DFT results

crystal, case, method, ⁶⁹Ga quadrupole coupling constant [MHz], spin-up minus spin-down electron count in the atom's Voronoi cell [electrons]
GaN (gallium nitride), "pair made of a substitutional lithium impurity at the gallium site and a substitutional iron impurity at the gallium site, charge -2, spin 5/2, about Cs symmetry, nucleus: Ga with 4 N at 1.88 to 1.98 Å, 3.15 Å from the atom with the most spin, mean of 2 alike", PBEsol on HSE06 geometries, -23.1, 0.011